rev-vdW-DF2//r2SCAN+rVV10 predicts that the reaction Ge2H6(g) → Ge2H5* + H* (dissociative adsorption) at the two atoms of one dimer (bare Ge and bare Ge) on clean Si(001)-2×1 (2.36 nm² cell) (remark: r2SCAN+rVV10 missed its lab check on barriers; a barrierless path may exist) has a transition-state energy relative to the adsorbed state of 0.63 eV, an E$_{TS}$ − E(separated reactants) of -0.04 eV, a reverse barrier of 1.80 eV and a maximum uphill energy along the reaction pathway, from any state to any later one of 0.63 eV.
HSE06 (relaxed in HSE06) gives interstitial O in amorphous In-Ga-Zn oxide (In:Ga:Zn = 1:4:1) (at a site where it rests at charge 0 as a peroxide ion, with O bonded to Ga at 1.91 Å, Zn at 1.94 Å, and O bonded to Ga at 1.86 Å, In at 2.26 Å) (remark: a learned potential made the glass; not checked against measurements, and a related check on crystals missed; the RPA puts such levels lower in energy; one site in one model; includes a lasting rearrangement of the glass) a (-2/0) charge transition level below the CBM of 1.26 eV.
r²SCAN predicts that SiC (P63mc) (4H polytype, in compression along [0001], other stresses relaxed) has a ΔV/V$_0$ at a compressive strain of 21.5% of -13.7 % and a ΔV/V$_0$ at a compressive strain of 22% of -13.8 %.
CCSD(T)//ωB97X-D3(BJ) gives the gas-phase silylation ReF6 + SiH4 → Re(SiH3)F5 + HF (remark: not checked against measurements; strong spin-orbit coupling is left out) an enthalpy of reaction at 298 K of 34.8 kJ mol⁻¹.
ωB97M-V//PBE0-D3(BJ) gives the gas-phase reaction Co(CO)2(NO)(PH3) → Co(CO)(NO)(PH3) + CO (remark: this method missed its lab check; the functionals disagree widely; spin-contaminated) a BDE_298 of 118.2 kJ mol⁻¹, a Gibbs free energy of reaction at 298 K and 1 bar of 69 kJ mol⁻¹, a Gibbs free energy of reaction at 500 K and 1 bar of 35 kJ mol⁻¹ and a Gibbs free energy of reaction at 700 K and 1 bar of 1 kJ mol⁻¹.
transition-state theory on r2SCAN+rVV10 (no better than guessing on published processes) gives the initial uptake of HfCl4 after the inhibitor aniline (100 Pa; a full layer wherever it stays) on bare NiAl(110) versus amorphous SiO2 with 4.1 OH per nm² (precursor at 10 Pa) (remark: this method missed its lab check on sticking probabilities; first steps on ideal surfaces, not a film's selectivity; one patch of a glass that a learned potential made; the limits are for a further step that takes 1 s or no time; the slab has a lower form; this approach missed its lab check on selectivity; uptake on NiAl(110) may be too high) a lower bound on log₁₀(r_NiAl(110)/r_SiO$_2$) at 150 °C of -22.2, a lower bound on log₁₀(r_NiAl(110)/r_SiO$_2$) at 250 °C of -21.1, a lower bound on log₁₀(r_NiAl(110)/r_SiO$_2$) at 350 °C of -20.3, an upper bound of the log10 uptake-rate ratio of NiAl(110) to SiO$_2$ at 150 °C of -14.5, an upper bound of the log10 uptake-rate ratio of NiAl(110) to SiO$_2$ at 250 °C of -12.5 and an upper bound of the log10 uptake-rate ratio of NiAl(110) to SiO$_2$ at 350 °C of -11.1.
r2SCAN on HSE06 geometries predicts that the complex formed by F substituting for O and N substituting for O (FO–NO) in IGZO (InGaZnO$_4$) (P2/m) (Ga and Zn ordered in rows, charge +1, spin 1/2, on the O site with 2 Ga and 2 Zn at a mean 2.03 Å and the O site with 3 In and 1 Zn at a mean 2.12 Å, about Cs symmetry, nucleus: O with 1 Ga at 1.96 Å and 3 In at 2.19 to 2.24 Å, 2.81 Å from the atom with the most spin, mean of 2 alike) has an oxygen-17 quadrupole coupling constant (QCC) of -1.31 MHz and a net unpaired spin inside the atomic Voronoi polyhedron of 0.028 electrons.
TASK predicts that the C interstitial at SiO$_2$/4H-SiC interfaces on the two polar faces (6.8 Å into 4H-SiC from interface 1 (Si-face (0001), SiO$_2$/4H-SiC), 1 C + 2 Si bonds at q = +2, 1 C + 3 Si bonds at q = -2) (remark: one site in one model; a lower state of another sort isn't counted; the same calculation in HSE06 missed its lab check) has an effective correlation energy U_eff at charge state +1 of 0.58 eV.
rev-vdW-DF2 predicts that TaBr$_4$ on Al-terminated Al$_3$Ta(110) (remark: this method missed its lab check) has a chemisorption or physisorption energy (negative if bound) of -3.42 eV and a formation energy, ΔE$_{form}$, using solid Ta, HBr gas and H$_2$ gas as references of -5.74 eV.
scalar-relativistic MP2 gives an isolated Mo⁰–Pt⁰ atom pair (b = 0 trajectory on the lowest electronic state found, as a function of relative translational energy) (remark: not checked against measurements; lacks spin-orbit coupling, which matters here; far from CCSD(T), as second order isn't enough) a classical turning point at 1 eV of 1.741 angstrom, a classical turning point at 3 eV of 1.689 angstrom and a classical turning point at 10 eV of 1.575 angstrom.
rev-vdW-DF2//r2SCAN+rVV10 gives the etch step (*Si)GeF3 + H2O(g) → *SiH + GeF3(OH)(g) (H2O breaking the last Ge-Si back bond) on Si(111), with one H on each top Si atom (1.15 nm² cell) (remark: not checked against measurements) an energy of adsorption before reaction (negative = favourable) of -0.28 eV, an energy of reaction for infinitely separated reactants and products of 0.62 eV, a ΔE$_{rxn}$ from isolated reactants to adsorbed products (before desorption) of 0.37 eV and a desorption energy E$_{des}$ of the volatile product of 0.25 eV.
ωB97M-V//PBE0-D3(BJ) predicts that the gas-phase reaction MoI4 → MoI3 + I (remark: not checked against measurements; unsure, as CCSD(T) disagrees) has a reaction enthalpy at 298 K of 191.0 kJ mol⁻¹.
r2SCAN-D4/SMD//B3LYP-D4 gives Si–Ge bond oxidation by peracetic acid in water (Si(GeH$_3$)$_3$–GeH$_3$ cluster model of SiGe) (microsolvated by 3 additional waters, 1 mol/L etchant, concerted oxidation) (remark: this method missed its lab check) a Gibbs free energy of the reactant complex relative to the separated reactants at 25 °C of 22.6 kJ mol⁻¹, a Gibbs energy of the transition state relative to the separated reactants (Si-O forms, Ge-O forms, Si-Ge breaks, O-O breaks and H transfer, 25 °C) of 89.2 kJ/mol and a G$_{rel}$ of the product complex (25 °C, reference: infinitely separated reactants) of -365.2 kJ mol⁻¹.
ωB97X-D3(BJ) gives gaseous Ru(EtCp)(dmpd) (dmpd: 2,4-dimethylpentadienyl) a molecular dipole moment of 1.03 D.
r2SCAN+rVV10 gives an interstitial K atom (K$_{i}$) in cubic indium(III) phosphide (F-43m) a nearest-neighbor K-In distance (charge state +1) of 2.82 angstrom.
RPBE predicts that HCl adsorbed on bare Ti(0001) (coverage 0.84 per nm², reacted: split into Cl (on Ti) and H (on Ti), 1 Cl-H bond opened) (remark: the same calculation in r2SCAN+rVV10 missed its lab check; the slab's magnetism is unchecked) has a ΔE$_{ads}$, reactive, from the gas phase (exothermic < 0) of -3.40 eV.
scalar-relativistic ωB97M-V gives an isolated Mo⁰–Re⁰ atom pair (spin-polarized (unrestricted), lowest state found) (remark: unlike r2SCAN's) a twice the total spin projection (2S_z) at 0.8 Å of 1.
binary-encounter-Bethe (BEB) theory on Hartree-Fock orbitals with an ωB97M-V threshold predicts that gaseous ZrF(OH)2 (name: fluorodihydroxozirconium) (remark: not checked against measurements; Hartree-Fock's electronic state may differ from DFT's) has a Maxwellian electron-impact ionization rate coefficient at T$_e$ = 2 eV of 5.2e-16 m³/s, a Maxwellian electron-impact ionization rate coefficient at T$_e$ = 3 eV of 2.5e-15 m³/s, a Maxwellian electron-impact ionization rate coefficient at T$_e$ = 5 eV of 1.2e-14 m³/s and a Maxwellian electron-impact ionization rate coefficient at T$_e$ = 10 eV of 5.6e-14 m³/s.
HSE predicts that a native Ga interstitial (Ga$_{i}$) in 3C-gallium(III) phosphide (charge 0, spin 1/2, about Cs symmetry, nucleus: P with 4 Ga at 2.35 to 2.36 Å, 5.31 Å from the atom with the most spin, mean of 2 alike) (remark: this charge is never the stable one; the state is in doubt; the isotropic part lacks core polarization) has a smallest-magnitude principal value of the ³¹P hyperfine tensor of 45.4 MHz, a middle principal phosphorus-31 HFC value by magnitude of 45.5 MHz and a ³¹P principal hyperfine coupling constant (largest in magnitude) of 57.7 MHz.
LDA gives (Gd,Sc):Hf$_{0.5}$Zr$_{0.5}$O$_2$, tetragonal P42/nmc, 3.12% Gd plus 3.12% Sc cation-site substitution with compensating vacancies on 1.56% of O sites (fully relaxed, single Hf$_{15}$Zr$_{15}$GdScO$_{63}$ SQS) (remark: the same calculation in r2SCAN+rVV10 missed its lab check; functionals disagree widely) a ⟨ε^S⟩, static relative permittivity of 42.0, a lowest principal static dielectric constant at constant strain of 20.9, an intermediate principal value of the clamped static dielectric tensor of 50.1 and a largest eigenvalue of the static dielectric tensor at fixed strain of 54.9.
LAK on r2SCAN geometries gives a Zn atom (bonded to 4 O; 2.44 Å from the defect) at interstitial H (charge -1; as a hydroxyl; nearest metals Zn at 2.4 Å, Zn at 2.5 Å, In at 2.6 Å, In at 2.8 Å and In at 3.0 Å) in amorphous indium gallium zinc oxide with an atomic ratio of In:Ga:Zn = 2:1:1 (remark: such values missed their lab check; a learned potential made the glass; metals trap two of the electrons, and in HSE06 such forms are almost never as stable as charge +1) a nuclear quadrupole coupling constant C_Q of ⁶⁷Zn of 18.7 MHz.
r2SCAN+rVV10 predicts that a single adsorbed copper atom on (0001)-oriented cobalt strained 3% in biaxial tension (remark: not checked against measurements) has a lowest hopping diffusion barrier of 0.074 eV.
r²SCAN predicts that the Al vacancy on Al/Y-terminated D019 Al3Y(10-10) (lowest-energy termination, no surface reconstruction) (remark: not checked against measurements) has a ν$_0$ along [001] from the Vineyard formula of 36 THz and a ν$_{imag}$ at the saddle point (magnitude), along [001] of 3.1 THz.
rev-vdW-DF2 gives Cu(111) with adsorbed SiH$_2$Cl (remark: this method missed its lab check) a formation energy E$_f$ with respect to gaseous SiH$_4$, HCl and H$_2$ of -1.37 eV.